First-principles data

Formula & Space group & System & Functional & Remark & Formation energy [eV] \\
\hline
RuRh$_2$ & I4/mmm, #139 & neutral rhodium vacancy defect, 27-atom host supercell, Ru-rich regime & PBEsol & - & 2.74 \\
Pt$_2$AgTe$_3$ & P$\bar{3}$m1, #164 & neutral tellurium vacancy defect, vs. pure elements, 36 atoms/cell & HSE06 & doubtful: it includes the strain energy of another functional's geometry & 2.64 \\
Ga3AlP3As & Pmm2 & neutral As vacancy, 32-atom cell, from the pure elements & PBEsol & - & 3.16 \\
VW$_2$CN$_2$ & P3m1, #156 & neutral oxygen in an interstitial position, vs. pure elements, 24 atoms/cell & PBEsol & - & 4.57 \\
Ge5C & P-3m1 & neutral Ge interstitial, 36-atom cell, Ge-rich & SevenNet-l3i5 (machine-learned potential) & doubtful: it relaxed to a cell whose proportions differ from the given one's by over 8% & 1.08 \\
CaLa$_3$Se$_4$ & Pm$\bar{3}$m, #221 & neutral lanthanum-on-calcium antisite, vs. pure elements, 32 atoms/cell & PBEsol & - & -0.17 \\
BiSF & Pnma & neutral F vacancy, 24-atom cell, from the pure elements & LDA & doubtful: it includes the strain energy of another functional's geometry & 4.33 \\
Ni4AuIn & F-43m & neutral Ni vacancy, 24-atom cell, from the pure elements & PET-OMat-S (machine-learned potential) & - & 0.68 \\
Sc$_2$AgGa & P4/mmm, #123 & neutral silver-on-gallium antisite, vs. pure elements, 32 atoms/cell & vdW-DF2 & doubtful: it includes the strain energy of another functional's geometry & 0.59 \\
Hf$_6$ZrCN$_6$ & R3m, #160 & neutral nitrogen vacancy defect (site 3 of 6), vs. pure elements, 56 atoms/cell & r2SCAN & doubtful & 3.53 \\
BaTiN2 & P4/nmm & neutral Ti vacancy, 32-atom cell, from the pure elements & optB88-vdW & doubtful: it includes the strain energy of another functional's geometry & 9.93 \\
BaTeSe$_2$ & C2/c, #15 & neutral barium vacancy defect, vs. pure elements, 32 atoms/cell & rev-vdW-DF2 & - & 5.43 \\
ordered Ge$_{2.5}$Si$_{4.5}$C & Pmm2, #25 & neutral germanium vacancy defect (next to 2 C and 2 Si), vs. pure elements, 32 atoms/cell & PET-OMat-S (machine-learned potential) & - & 2.52 \\
CsTaP2O8 & C2/m & neutral P interstitial, 48-atom cell, from the pure elements & r2SCAN+D3(BJ)-ATM & - & 3.24 \\
Cd$_3$Hg$_3$S$_4$Se$_2$ & P3m1, #156 & neutral sulfur vacancy defect (site 1 of 4), vs. pure elements, 36 atoms/cell & LDA & doubtful: it includes the strain energy of another functional's geometry & 3.40 \\
nickel digermanide (NiGe$_2$) & Fm$\bar{3}$m, #225 & neutral carbon in an interstitial position, 24-atom host supercell, Ni-rich regime & r2SCAN & - & 4.06 \\
Ag$_3$Ga$_2$Al$_6$ & R$\bar{3}$m, #166 & neutral native gallium interstitial, vs. pure elements, 44 atoms/cell & PBEsol & doubtful & 2.02 \\
ordered Sn$_{0.5}$Ge$_{0.25}$Si$_{0.25}$ & P$\bar{3}$m1, #164 & neutral germanium vacancy defect, vs. pure elements, 32 atoms/cell & HSE06 & doubtful: it includes the strain energy of another functional's geometry & 0.53 \\
InGa$_2$As$_2$Sb & Cm, #8 & neutral hydrogen in an interstitial position, vs. pure elements, 36 atoms/cell & r2SCAN+D3(BJ)-ATM & - & 1.63 \\
HfTa$_2$Nb$_3$N$_6$ & P$\bar{6}$m2, #187 & neutral native nitrogen interstitial, vs. pure elements, 48 atoms/cell & r2SCAN+SOC & doubtful: it includes the strain energy of another functional's geometry & 4.37 \\
Y$_3$CoAl$_3$Sn$_2$ & P31m, #157 & neutral aluminum vacancy defect, vs. pure elements, 27 atoms/cell & r2SCAN & doubtful: it includes the strain energy of another functional's geometry & 1.95 \\
Cd2Hg2STe3 & Pmm2 & neutral Cd vacancy (next to 2 S and 2 Te), 32-atom cell, from the pure elements & HSE06 & doubtful: it includes the strain energy of another functional's geometry & 3.34 \\
SrRh$_6$Ge$_3$Si & P$\bar{6}$m2, #187 & neutral germanium-on-rhodium antisite (12-fold site), vs. pure elements, 33 atoms/cell & HSE06 & doubtful: it includes the strain energy of another functional's geometry & 1.53 \\
Sn$_3$Sb$_4$ & P$\bar{4}$3m, #215 & neutral native antimony interstitial, 28-atom host supercell, Sb-rich regime & optB88-vdW & - & 1.74 \\